r²SCAN+DMFT at 600 K gives Ag(NO3)2 (C2/c) (double counting: following, kelvin: 600) a DMFT magnetic-ion character of the band-edge states (lesser of the two edge values, 0 if there is no gap or a broad band defines it) of 44 %. r²SCAN+DMFT at 600 K gives calcite-type vanadium borate (double counting: following, kelvin: 600) a DMFT magnetic-ion character of the band-edge states (lesser of the two edge values, 0 if there is no gap or a broad band defines it) of 91 %. r²SCAN+DMFT at 1000 K with a fixed double counting predicts that Al₅Mn₂Ti (I4/mmm) (double counting: fixed, kelvin: 1000) has a DMFT magnetic-ion character of the band-edge states (lesser of the two edge values, 0 if there is no gap or a broad band defines it) of 0.00 %. r²SCAN+DMFT at 600 K with a fixed double counting gives lanthanum cobalt oxyphosphide (P4/nmm) (double counting: fixed, kelvin: 600) a DMFT magnetic-ion character of the band-edge states (lesser of the two edge values, 0 if there is no gap or a broad band defines it) of 0.00 %. r²SCAN+DMFT at 600 K with a fixed double counting gives Co₉Si₄B₂ (I4̄2m) (double counting: fixed, kelvin: 600) a DMFT magnetic-ion character of the band-edge states (lesser of the two edge values, 0 if there is no gap or a broad band defines it) of 0.00 %. r²SCAN+DMFT at 600 K with a fixed double counting gives Ta6Fe7 (R-3m) (double counting: fixed, kelvin: 600) a DMFT magnetic-ion character of the band-edge states (lesser of the two edge values, 0 if there is no gap or a broad band defines it) of 0.00 %. PBEsol+DMFT at 600 K gives TbVO3 (Pnma) (double counting: following, kelvin: 600) (remark: 4f levels left out) a DMFT magnetic-ion character of the band-edge states (lesser of the two edge values, 0 if there is no gap or a broad band defines it) of 84 %. r²SCAN+DMFT at 600 K with a fixed double counting gives FeSc₆Te₂ (P6̄2m) (double counting: fixed, kelvin: 600) a DMFT magnetic-ion character of the band-edge states (lesser of the two edge values, 0 if there is no gap or a broad band defines it) of 0.00 %. r²SCAN+DMFT at 600 K with a fixed double counting gives FeNi7 (Fm-3m) (double counting: fixed, kelvin: 600) a DMFT magnetic-ion character of the band-edge states (lesser of the two edge values, 0 if there is no gap or a broad band defines it) of 0.00 %. PBEsol+DMFT at 600 K gives IrFeSr₂O₆ (P1̄) (double counting: following, kelvin: 600) a DMFT magnetic-ion character of the band-edge states (lesser of the two edge values, 0 if there is no gap or a broad band defines it) of 0.00 %. r²SCAN+DMFT at 600 K with a fixed double counting gives Ga₂Fe₆B (P6̄2m) (double counting: fixed, kelvin: 600) a DMFT magnetic-ion character of the band-edge states (lesser of the two edge values, 0 if there is no gap or a broad band defines it) of 0.00 %. r²SCAN+DMFT at 600 K with a fixed double counting predicts that ZrFeSi (Pnma) (double counting: fixed, kelvin: 600) has a DMFT magnetic-ion character of the band-edge states (lesser of the two edge values, 0 if there is no gap or a broad band defines it) of 0.00 %.